{"compound": "InGaAlP3", "space_group": "Imm2", "system": "+1% biaxial strain in the (001) plane", "method": "HSE06@PBE", "theoretical electronic band gap [eV]": 2.19}
{"compound": "CoZrP2", "space_group": "P4/nmm", "system": "+2% uniaxial strain along [001]", "method": "MACE-MPA-0 (machine-learned potential)", "lowest optical phonon frequency at Γ (imaginary shown as negative) [cm⁻¹]": 84.38}
{"compound": "Cd2ZnS3", "space_group": "P3m1", "system": "on the lattice of Cd2ZnSe3", "method": "Stillinger-Weber (force field)", "C44 [GPa]": 31.72, "Poisson's ratio from the Hill-averaged bulk and shear moduli": 0.205, "polycrystalline P-wave velocity [km s⁻¹]": 4.834, "transverse elastic wave velocity in the polycrystal [km s⁻¹]": 2.943, "Debye characteristic temperature from elastic data [K]": 327.2}
{"compound": "Al5GaN6", "space_group": "P3m1", "method": "PBEsol", "ΔH_f [eV/atom]": -1.37}
{"compound": "ordered Mg0.25Zn0.75O", "space_group": "P3m1", "method": "AM05", "remark": "doubtful: it includes the strain energy of another functional's geometry", "ΔH_f [eV/atom]": -1.71}
{"compound": "YAlPAs", "space_group": "Pmm2", "method": "PBEsol", "lowest optical phonon frequency at Γ (imaginary shown as negative) [cm⁻¹]": 64.87}
{"compound": "RbAu3Se2", "space_group": "P-3m1", "system": "+1.2% biaxial strain in the (0001) plane", "method": "GLLB-SC", "hole eff. mass (directional harmonic avg.) [m_0]": 0.522}
{"compound": "ZrPtSe4", "space_group": "P2/m", "method": "r2SCAN+rVV10", "remark": "doubtful: it includes the strain energy of another functional's geometry", "ΔH_f [eV/atom]": -0.91}
{"compound": "ordered Co2Hf0.5Zr0.5Si2", "space_group": "C2/m", "method": "rSCAN", "density of states within about 0.2 eV of the Fermi energy [states/eV per atom]": 0.456}
{"compound": "ordered Sn0.5Ge0.5O", "space_group": "Cm", "method": "mBJ", "theoretical electronic band gap [eV]": 2.02}
{"compound": "Si5C3Ge2", "space_group": "R3m", "method": "PBEsol", "lattice parameter a [Å]": 3.044, "lattice parameter c [Å]": 50.50, "calculated density [g/cm³]": 3.954, "average nearest-neighbor distance [Å]": 2.085, "minimum distance from Ge to its nearest neighbors [Å]": 2.458, "maximum first-shell bond length around germanium [Å]": 3.044}
{"compound": "BiSbSe3", "system": "freestanding sheet, +1.2% biaxial strain in its plane", "method": "PBE", "remark": "doubtful", "hole eff. mass (directional harmonic avg.) [m_0]": 0.968}
{"compound": "D023 MnPd3", "system": "spins alternating (100) planes", "method": "PBE", "highest spin magnetic moment among all atomic sites [μ_B]": 3.933, "total energy relative to the ferromagnetically initialized calculation [meV per Mn atom]": -63.12, "expt.": "MnPd3 (long-period Cu3Au-type superlattice, I4/mmm): ordered moment = 4.1 μB (powder, for Mn, neutron diffraction)"}
{"compound": "Ge3N4", "space_group": "I-43d", "method": "TPSS", "theoretical electronic band gap [eV]": 1.46}
{"compound": "Sn3PbSeS3", "space_group": "Imma", "method": "PBEsol", "transverse elastic wave velocity in the polycrystal [km s⁻¹]": 2.268, "Debye characteristic temperature from elastic data [K]": 257.6}
{"compound": "CdNiCl4", "space_group": "C2/m", "system": "+2.4% uniaxial strain along [010], other dimensions held", "method": "LDA+U", "highest spin magnetic moment among all atomic sites [μ_B]": 1.682}